| formula | symmetry | case | method | remark | result |
|---|---|---|---|---|---|
| RbCs2AsF6 | No. 225 | (110) face, 10.0 Å thick film | optB88-vdW | - | ionization energy 5.35 eV |
| CrBiF6 | No. 148 | neutral bismuth-on-chromium antisite defect, 32-atom supercell, elemental reference states | hybrid DFT (HSE06) | doubtful: it includes the strain energy of another functional's geometry | formation energy 3.17 eV |
| Y3TiGa12 | P4/mmm | neutral Ga vacancy (site 3 of 5), 32-atom cell, from the pure elements | DFT (r2SCAN) | - | formation energy 0.61 eV |
| Sn3Cu10 | No. 176 | gold on the copper site (site 2 of 4), 1 of 20 replaced | hybrid DFT (HSE06) | - | substitution energy 0.03 eV |
| Sn2SrTe3 | No. 164 | neutral interstitial oxygen atom, calculated in a cell of 24 atoms | hybrid DFT (HSE06) | - | computed widest gap near the Fermi level 0.906 eV; computed gap between filled and empty levels 0.906 eV |
| AgAuHf | No. 107 | neutral silver vacancy defect, 27-atom supercell, elemental reference states | hybrid DFT (HSE06) | doubtful: it includes the strain energy of another functional's geometry | formation energy 0.94 eV |
| AlAgPdHf | No. 216 | lead on the aluminum site, 1 of 8 replaced | PET-MAD-S 1.6 (machine-learned potential) | - | substitution energy 1.15 eV |
| Hf3GaC | Cmcm | Mn substituting for Hf (14-fold site), 8.33% Mn | DFT-PBEsol | - | spin polarisation near the Fermi level 4.16 % |
| NiLiSO4F | No. 2 | - | r²SCAN-L | - | largest spin moment on one atom 1.690 μB |
| Al2InAs2Sb | No. 119 | - | HSE03 | - | computed band gap 1.22 eV |
| Rb4SSe | No. 123 | (101) face, 18.0 Å thick film | DFT (LDA) | - | electron affinity 1.61 eV |
| AgAuZrHf | No. 99 | (110) face, 4.9 Å thick film | SCAN+rVV10 | doubtful: it includes the strain energy of another functional's geometry | surface energy 1.76 J/m2 |
| In2AlAs2Sb | Cm | S substituting for As (next to 1 Al and 3 In), 1 in 12 | DFT (r2SCAN) | - | computed widest gap near the Fermi level 0.329 eV; computed gap between filled and empty levels 0.000 eV |
| V3Mg2O8 | No. 12 | (100) face, 9.8 Å thick film | hybrid DFT (HSE06) | doubtful: the cell isn't fully relaxed | largest spin moment on one atom 0.830 μB |
| Au2Ag7 | P-31m | - | hybrid DFT (HSE06) | - | formation energy -0.03 eV/atom |
| VTaIn6O8 | No. 25 | - | DFT (r2SCAN) | - | computed band gap 1.35 eV |
| CaSb3 | C2/m | neutral Sb interstitial, 32-atom cell, Sb-rich | DFT-PBEsol | - | formation energy 1.57 eV |
| Pd3AuCu4Sn4 | I4mm | - | DFT (LDA) | doubtful: it includes the strain energy of another functional's geometry | formation energy -0.20 eV/atom |
| TiSbTe | No. 12 | neutral antimony vacancy defect, 30-atom supercell, elemental reference states | DFT (LDA) | doubtful: it includes the strain energy of another functional's geometry | formation energy 1.34 eV |
| Fr4RbBr5 | Immm | (010) surface, 14.5 Å film | DFT-PBEsol | - | surface energy 0.08 J/m2 |
| BaSrAu4 | - | (100) film, about 7 Å thick ({11-20} on the underlying hexagonal axes), with Cu for the outermost Au | hybrid DFT (HSE06) | - | density of states within about 0.2 eV of the Fermi level 0.286 states/eV per atom |
| AlAu2Ca | No. 62 | (100) face, 11.2 Å thick film | DFT-PBEsol | - | work function 4.36 eV |
| LiNbO3-type zinc metatitanate | - | ruthenium on the zinc site, 1 of 8 replaced | r²SCAN+D3(BJ)-ATM | - | substitution energy 2.21 eV |
| Pb6S5 | C2/m | (110) surface, 17.6 Å film | DFT-PBEsol | - | density of states within about 0.2 eV of the Fermi level 0.273 states/eV per atom |